Computed values

Task: estimate the r2SCAN+rVV10 result for a free-standing (100) slab of tetragonal (P42/nmc) Hf₀.₅Zr₀.₅O₂ with 8 cation layers (clean slab, Hf and Zr on alternating planes, indexed to a 3.6 × 3.6 × 5.2 Å bulk cell) (remark: not checked against measurements; the film left that phase as it relaxed, and what it became depends on the search).
Answer: surface excess stress per side of the slab, parallel to the 5.18 Å cell axis (negative if compressive) -7.04 N/m, excess in-plane normal force per unit width per face perpendicular to the 5.18 Å cell edge (positive in tension) 9.75 N/m and magnitude of the excess stress σxy per face (x along the 5.18 Å cell edge) 0.07 N/m